Q: What does r2SCAN-L give for WCrMo₈ [P1̄] (remark: doubtful: it includes the strain energy of another functional's geometry)?
A: The ΔE_mix vs. I4/m Mo₄Cr and I4/m Mo₄W is 7.157 meV/atom.